First-principles data

SrMgZn2Ge2 (P-3m1), -2.4% biaxial strain in the (0001) plane; SOGGA; theoretical electronic band gap: 0.00 eV
ordered MgSe₀.₁₂₅Te₀.₈₇₅ (No. 156); GGA-PBEsol; V/N: 32.4 Å³/atom
B₃AlAsSb₃ (No. 160), on the lattice of B3AlPSb3; HSE06; theoretical electronic band gap: 0.00 eV
Al₅N₂P₃ (No. 44); GGA-PBEsol; θ_D^el: 627.4 K
Ta₄GaZnC₂ (No. 187); r²SCAN; V/N: 14.2 Å³/atom
FeCo₂Al₄ (No. 139); BEEF-vdW; V/N: 13.2 Å³/atom
Pb₆SiO₈ (No. 216); LDA; bulk modulus: 44 GPa
ordered Si₀.₃Ge₀.₇ (No. 160), +2% biaxial strain in the (0001) plane, other dimensions held; GGA-PBEsol (remark: without LO-TO splitting); highest optical phonon frequency at Γ: 439 cm⁻¹